Simulation summary

With LAK on r2SCAN geometries, we obtain for an O atom (bonded to 3 Zn; 3.45 Å from the defect) at an O vacancy holding two H (charge +2; as one H on metal and a hydroxyl; the missing O was bonded to 4 Zn; nearest metals Zn at 2.1 Å, Zn at 2.2 Å, Zn at 2.3 Å, Zn at 2.8 Å and Zn at 3.7 Å) in amorphous gallium zinc oxide with an atomic Ga:Zn ratio of 1:5 (remark: such values missed their lab check; a learned potential made the glass) a ¹⁷O NMR quadrupolar coupling parameter C_Q of 2.88 MHz. With rev-vdW-DF2, we obtain for the reaction CO2* → CO* + O* on Si-terminated tetragonal WSi2(112) (remark: this method missed its lab check) an activation energy from the adsorbed reactant of 0.69 eV and an energy of the activated complex relative to the reactant in the gas phase of -0.29 eV. Calculations on S on As's site next to Si on As's site in zinc-blende GaAs [F-43m] (charge 0, Cs symmetry, local vibrational mode: the 2nd highest of 3) with HSE06 at r2SCAN's lattice yield a harmonic frequency calculated in the 64-atom host supercell with one k-point of 409 cm^-1. Calculations on a substitutional Hg impurity at the In site in cubic indium(III) oxide (lowest formation energy configuration for each q) with HSE06 (remark: the supercell may bias an open shell's anisotropy; not checked against measurements) yield a CTL (+1/0) referenced to the valence band edge, cell volume changed hydrostatically by -1.5% of 0.903 eV, a CTL (+1/0) referenced to the valence band edge, cell volume changed hydrostatically by +1.5% of 0.880 eV, an ε(+1/0) − E_VBM at -2% (001) biaxial strain, lowest-energy orientation of 0.872 eV, an ε(+1/0) − E_VBM at +2% (001) biaxial strain, lowest-energy orientation of 0.865 eV, a thermodynamic transition level (+1/0) relative to the valence band maximum, uniaxial stress along [110] giving -1% strain, energetically preferred orientation of 0.931 eV and a thermodynamic transition level (+1/0) relative to the valence band maximum, uniaxial stress along [110] giving +1% strain, energetically preferred orientation of 0.928 eV.